In the lab, unstrained ZrO2 (phase not stated) shows a band gap of 5.83 eV. Within HSE, zirconium oxide (P4<sub>2</sub>/mnm) (in the TiO<sub>2</sub> lattice) is found to have a calculated band gap of 5.64 eV. HfSnO4 (I41/a) was studied in GGA-PBEsol, where its calculated band gap equals 3.05 eV.